Calculations on C5H8N4O4 (Cc, monoclinic) (at 2 GPa) with r2SCAN+D3(BJ) yield a CBM effective mass of 3.62 m0.

With EAM (force field), we obtain for TaPd (Pm-3m, cubic) (remark: doubtful: the cell is unstable against strain in DFT) a bulk modulus K of 211 GPa.